ZnPb2S2Se (C2) by PET-OMAD-S (machine-learned potential) -> lowest optical phonon at the zone centre (negative if imaginary) 44.43 cm⁻¹
Mg2AlVO6 (R3) by WC -> mean electron effective mass 1.82 electron masses